Simulation summary

r²SCAN gives Sc3O4Br (P4/mmm) a CBM effective mass of 0.97 m0.
AM05 predicts that ScLiFr₂Br₂Cl₄ (I4/mmm) (remark: doubtful) has a CBM effective mass of 2.78 m0.
r²SCAN gives SrZn2P2 (P-3m1) (at 6 GPa) a CBM effective mass of 0.34 m0.
N12-SX gives YTlSTe (R3m) (remark: doubtful) a CBM effective mass of 1.26 m0.
PBEsol predicts that AuLi₃Cl₄ (R3m) has a CBM effective mass of 0.60 m0.
HSE06 gives MgAl2TiO6 (R-3) (remark: doubtful) a CBM effective mass of 3.69 m0.
SCAN+rVV10 predicts that LiHfNO (Pmmn) has a CBM effective mass of 0.58 m0.
r²SCAN+rVV10 gives AgHg2AlSe3S (Cm) a CBM effective mass of 0.08 m0.
LDA gives ordered Sn₀.₅Si₀.₅O₂ (P2/c) a CBM effective mass of 0.30 m0.
r²SCAN gives CaAl2Te4 (I422) a CBM effective mass of 0.30 m0.
LDA gives LiGeNO (R3m) a CBM effective mass of 0.27 m0.
r²SCAN+D3(BJ) predicts that HgBaF₄ (P4/mmm) has a CBM effective mass of 0.54 m0.
rVV10 gives YTeBr (Pmmn) a CBM effective mass of 1.01 m0.
MN15-L predicts that ordered CdS₀.₂₅Se₀.₅Te₀.₂₅ (R3m) has a CBM effective mass of 0.10 m0.
OFR2 predicts that K₄SeSO₆ (P3m1) has a CBM effective mass of 1.85 m0.
LDA predicts that Sn₃S₃Se₂Te (R3) (remark: doubtful: the gap is so narrow that the bands may be inverted) has a CBM effective mass of 0.24 m0.
BLYP predicts that CaC₂N₂SeS (P-1) (remark: doubtful) has a CBM effective mass of 1.21 m0.
LMBJ predicts that ordered Mg₀.₂₅Cd₀.₇₅Se₀.₂₅S₀.₇₅ (R3m) has a CBM effective mass of 0.26 m0.
PBEsol predicts that Sr4As2ClBr (P2/m) (remark: doubtful) has a CBM effective mass of 0.40 m0.
PBEsol predicts that InPS₃Se (P1) (remark: doubtful) has a CBM effective mass of 0.30 m0.
r²SCAN predicts that half-Heusler FeTaSb (F-43m) has a CBM effective mass of 0.35 m0.
LDA gives ScSb3SeTe5 (Pm) a CBM effective mass of 0.21 m0.
SG4 predicts that AuBaSeF (P4/nmm) has a CBM effective mass of 0.22 m0.
WC predicts that Mg₄GeSe₅ (I4/m) (remark: doubtful) has a CBM effective mass of 0.34 m0.